{"compound": "rutile TiO2/SnO2 (101) superlattice", "system": "1 and 1 cation planes in turn, stress-free, space group Pc, the ideal rutile cell's axes, single domain at 0 K and fixed strain", "method": "DFT-LDA", "remark": "the same calculation in r2SCAN+rVV10 missed its lab check; the cell is polar, so this may be a frozen ferroelectric's response; undoped rutile TiO2 comes out much too soft", "isotropic average of the static dielectric tensor": 48.9, "cross-plane static dielectric constant κ": 23.5, "a-axis static dielectric constant": 49.5, "zero-frequency dielectric constant for E ∥ b": 64.5, "static dielectric constant along c": 32.6}
{"compound": "Si(100)-(2×1), with one Cl on each dimer atom", "system": "etch step H(g) → H (on its neighbour Si), with the surface's Si-Si parted (the first reaction of H• near the Si-Si back bond of (*Si)2(*SiCl)SiCl), 1.18 nm² cell", "method": "HSE06-D3(BJ)//r²SCAN+rVV10 with a CCSD(T) cluster correction", "remark": "this method missed its lab check on barriers; a lower path may exist; another bond may react more easily; semilocal DFT tends to lower or remove radicals' barriers; the saddle may be that of another motion", "activation energy E_a, referenced to the adsorbed state [eV]": 0.06, "transition state energy with respect to the separated reactants [eV]": 0.04, "reverse activation barrier, E_a,rev [eV]": 0.88, "overall barrier height, max(E_j − E_i) for state j after state i [eV]": 0.06}
{"compound": "a-InGaZnO4 at a low density of 5.53 g/cm³", "system": "Ga atom (with a share of the trapped electrons; neighbours O at 1.96, 1.97 and 1.97 Å; nearest metal Zn at 2.66 Å; 1.22 Å from the defect) at an O vacancy (charge 0; the missing O was bonded to 2 Ga and 2 Zn; nearest metals Ga at 1.2 Å, Zn at 1.8 Å, Zn at 1.9 Å, Ga at 2.6 Å and Ga at 2.9 Å)", "method": "LAK on r²SCAN geometries", "remark": "such values missed their lab check; a learned potential made the glass", "⁷¹Ga quadrupole coupling constant (C_Q) [MHz]": 16.9, "quadrupolar asymmetry": 0.71}
{"compound": "hydroxylated rutile SnO2(110), with 4.7 terminal OH and 4.7 bridging OH per nm²", "system": "reaction O-H* + (O)2Sn(NMe2)2* → (O)3Sn(NMe2)* + HNMe2 (later ligand exchange; following O-H* + Sn(NMe2)4 → O-Sn(NMe2)3* + HNMe2 and then O-H* + O-Sn(NMe2)3* → (O)2Sn(NMe2)2* + HNMe2; the grafted Sn is bonded to two O of the surface), 1.29 nm² cell", "method": "HSE06-D3(BJ)//r²SCAN+rVV10", "remark": "not checked against measurements; charge probably enters the slab's conduction band, so it's sensitive to the k-mesh and method; sensitive to the slab's thickness; the proton has already passed before the step; the starting fragment isn't quite the equation's", "ΔE_rxn (adsorbed products, before desorption) [eV]": 1.44, "E_des (product) [eV]": 0.52}
{"compound": "otherwise H-covered 4H-SiC(0001) with bilayer steps", "system": "reaction Cl* + H* → HCl(g) (recombinative desorption) at an atom of a step's edge and the lower terrace's nearest (C-Cl and Si-H), 2.62 nm² cell", "method": "r²SCAN+rVV10", "zero-point energy difference between transition state and initial state [eV]": -0.14, "ΔE_ZPE of the reaction, with the products at infinite separation [eV]": -0.12}
{"compound": "In/Ta co-substituted Pca2₁ Hf0.5Zr0.5O2 (In on 3.12% of cation sites, Ta on 3.12% of cation sites)", "system": "at zero stress, single quasirandom Hf15Zr15InTaO64 supercell without domain walls, tensor axes: 1 long axis, 3 along P (P = 0 in fluorite)", "method": "DFT-LDA", "remark": "not checked against measurements", "piezoelectric tensor component e33 [C/m2]": -1.61, "piezoelectric tensor component e31 [C/m2]": -1.37, "piezoelectric tensor component e32 [C/m2]": -1.52, "piezoelectric tensor component e15 [C/m2]": -0.18, "piezoelectric tensor component e24 [C/m2]": 0.73}
{"compound": "gaseous BCl3(thf)⁺", "system": "doublet, cation of: trichloro(tetrahydrofuran)boron", "method": "ωB97X-D3(BJ)", "E_ZPE [eV]": 3.499}
{"compound": "gas-phase dissociative electron attachment e⁻ + BCl3(SMe2) → BCl3⁻ + Me2S", "method": "CCSD(T)//ωB97X-D3(BJ)", "remark": "not checked against measurements", "thermochemical threshold at 0 K [eV]": 0.16}
{"compound": "H2O adsorbed on fluorinated hexagonal La2O3(0001), with 15.0 F per nm²", "system": "molecularly adsorbed at 0.83 per nm²", "method": "RPBE-D3//r²SCAN+rVV10", "remark": "not checked against measurements; one of several forms of this termination; the surface is metastable, as it has a lower form; a bond of the surface opens", "E_ad (negative values indicate attraction to the surface) [eV]": -0.63}
{"compound": "antipolar Pbca phase of ZrO2 with Ca substituted on 3.12% of the cation sites and 1.56% of the O sites vacant for charge compensation", "system": "in-plane cell vectors of the polar phase's (001) plane scaled by -2% biaxial strain, own orientation of lowest energy, one special quasi-random Zr31CaO63 cell", "method": "r2SCAN meta-GGA", "remark": "not checked against measurements", "shortest pseudocubic lattice parameter [angstrom]": 4.974, "middle pseudocubic lattice parameter [angstrom]": 5.182, "longest pseudocubic axis [angstrom]": 5.286}
{"compound": "gas-phase reaction [La(OSiMe3)3]2 → 2 La(OSiMe3)3", "method": "a collision-limit estimate on PBE0-D3(BJ)", "remark": "not checked against measurements", "maximum possible log10 k∞ at 200 °C, k∞ in s⁻¹": -6.0, "maximum possible log10 k∞ at 300 °C, k∞ in s⁻¹": -1.2, "maximum possible log10 k∞ at 400 °C, k∞ in s⁻¹": 2.2}
{"compound": "AlH(CH3)2Br(a) → AlH(CH3)Br(a) + CH3(a) at the Al-terminated Al3Ta(110) surface", "method": "RPBE//rev-vdW-DF2", "remark": "the barrier may be too low, as DFT didn't follow the whole path", "forward barrier E_a,fwd, referenced to the adsorbed reactant [eV]": 0.84}
{"compound": "the third transition state in the aqueous cleavage of the Si-N bond of Si(NHSiH3)2(OH)-NHSiH3 (a cluster model of silicon nitride) by HF with H3O⁺", "system": "3 further explicit waters, etchant at 1 mol/L, its parts already together, associative path; at this point: Si-N breaks", "method": "ωB97M-V/SMD//B3LYP-D4", "Wiberg bond index (WBI) for the Si-N bond to the departing group": 0.14, "q_IAO(central Si) [e]": 1.88, "IAO atomic charge on the departing N atom [e]": -1.00}
{"compound": "polar orthorhombic HfO2", "space_group": "Pca2_1, no. 29", "system": "hafnium-vacancy-assisted migration of hafnium-site tungsten, path: the lowest for long-range travel along one line, charge -2", "method": "r2SCAN meta-GGA", "remark": "a rival form or path lies close; not checked against measurements", "lowest principal component of the activation elastic dipole tensor, transition state minus the orientation average of the ground state (positive if the crystal expands) [eV]": -12.3, "intermediate principal component of the activation elastic dipole, saddle point minus orientation-averaged ground state (positive if it expands the crystal) [eV]": 0.2, "max. principal value of the migration dipole tensor, transition state minus orientational average of the ground state (> 0 for expansion) [eV]": 8.3}
{"compound": "gas-phase ion-pair formation e⁻ + SiH(NHtBu) → SiH⁻ + NHtBu⁺ (rearranged) + e⁻", "method": "r²SCAN-D4//ωB97X-D3(BJ)", "remark": "not checked against measurements", "thermochemical threshold at 0 K [eV]": 7.71}
{"compound": "a-SiO2 in the dried state (surface concentration of free OH: 1.4/nm²) with Si sites that are strained and exposed", "system": "reaction MoO2Cl2 → MoO2Cl2* (in which the surface's O-Si bond parts) at a full inhibitor layer of (dimethylamino)trimethylsilane (bound by SiMe3(NMe2) → SiC3H9* + C2H6N*; 0.7 per nm²), at a gas pressure of 10 Pa, in a 1.45 nm² simulation cell", "method": "transition-state theory on r²SCAN+rVV10", "remark": "not checked against measurements; an unconfirmed saddle; one patch of a glass that a learned potential made; the product can fall back, so it assumes a further step that takes 1 s; the slab has a lower form; with estimated vibrations", "log10 of the site-normalised net rate (s⁻¹) at 250 °C, parallel reactions not considered": -0.4, "log10 of the site-normalised net rate (s⁻¹) at 400 °C, parallel reactions not considered": -1.5, "log10 of the site-normalised net rate (s⁻¹) at 550 °C, parallel reactions not considered": -3.6}
{"compound": "(CH3)3CN adlayer on the Si-terminated Mo3Si(110) surface", "system": "surface cell area 2.03 nm²", "method": "rev-vdW-DF2", "Φ at 0.5 adsorbates per nm² [eV]": 4.41, "Bader net charge per adsorbed species (mean) at 0.5/nm² [e]": -1.17, "Φ at 1.0 adsorbates per nm² [eV]": 4.17, "Bader net charge per adsorbed species (mean) at 1.0/nm² [e]": -1.18, "Φ at 1.5 adsorbates per nm² [eV]": 3.97, "Bader net charge per adsorbed species (mean) at 1.5/nm² [e]": -1.18}
{"compound": "free pair of neutral fluorine and antimony atoms", "system": "interaction energy as a fraction of the bare internuclear repulsion, lowest state identified", "method": "scalar-relativistic r²SCAN", "remark": "not checked against measurements", "screening function φ(1.1 Å)": 0.00722, "screening function φ(1.2 Å)": 0.00432, "screening function φ(1.3 Å)": 0.00233, "screening function φ(1.4 Å)": 0.000976, "screening function φ(1.5 Å)": 7.61e-05, "screening function φ(1.6 Å)": -0.000511}
{"compound": "reaction AlF(NH2)(g) + e⁻ → AlF(g) + NH2⁺(g) + 2e⁻", "method": "B2GP-PLYP-D3(BJ)//ωB97X-D3(BJ)", "remark": "not checked against measurements", "thermochemical threshold at 0 K [eV]": 13.46}
{"compound": "Sn-doped 4H-SiC (P6₃mc, 1.3×10²¹ cm⁻³, 2.78% of C sites substituted)", "system": "periodically repeated neutral dopants, h site coordinated by 4 Si, r2SCAN lattice constants of the pristine host, site symmetry 3m, no SOC", "method": "HSE06 on r²SCAN geometries", "remark": "not checked against measurements", "calculated host E_g without dopants [eV]": 3.137}
{"compound": "gaseous NbCl4F, the monomer of Nb4Cl16F4", "system": "from the crystal with space group P-1, 1 formula unit per primitive cell", "method": "rev-vdW-DF2", "total dipole moment [D]": 0.32, "lowest ω_harm [cm⁻¹]": 63}
{"compound": "SrZnSi (strontium zinc silicide)", "space_group": "P6_3/mmc, no. 194", "system": "r²SCAN geometry", "method": "LAK", "⟨v_F⟩ [×10⁵ m/s]": 4.27}
{"compound": "amorphous Ga-Zn oxide (Ga:Zn = 2:1)", "system": "O atom (bonded to 2 Ga at 1.76 to 1.80 Å), defect-free, quenched sample 1", "method": "HSE06 on r²SCAN geometries", "remark": "such values missed their lab check; a learned potential made the glass", "¹⁷O NMR quadrupolar coupling parameter C_Q [MHz]": 5.07}
{"compound": "amorphous Al2O3 with 7.2 OH/nm²", "system": "tricarbonyl(trimethylenemethane)ruthenium adsorbed on a full inhibitor layer of butylphosphonic acid (bound by BuPO3H2 + OH* → PC4H10O3* + H2O; 5.4 per nm²), less one molecule per cell,, 1.11 nm² supercell", "method": "transition-state theory on r²SCAN+rVV10", "remark": "not checked against measurements; one patch of a glass that a learned potential made; the reference layer relaxed to a lower form; the slab has a lower form; with estimated vibrations", "Arrhenius E_a for molecular desorption at 250 °C [eV]": 0.48, "log10 of the frequency factor for molecular desorption in s⁻¹ at 250 °C": 17.6, "log10 k_des (k_des in s⁻¹) for desorption of the intact molecule at 150 °C": 11.8, "log10 k_des (k_des in s⁻¹) for desorption of the intact molecule at 250 °C": 12.9}